r2SCAN on r2SCAN+rVV10 geometries predicts that one HCl molecule in SiO<sub>2</sub> in a low-density amorphous state (diffusion bottleneck of a single cell, in an Si10O10 ring, centered 2.72 Å from the closest atom of the guest-free glass, closest contact d(H–O) = 2.35 Å) (remark: not checked against measurements; the glass is a bond-switching model) has an activation energy of permeability (peak of the lowest-barrier path across the glass, gas-phase reference) of 0.08 eV and a bottleneck energy of the easiest diffusion path through the glass, relative to the most stable site of 0.28 eV.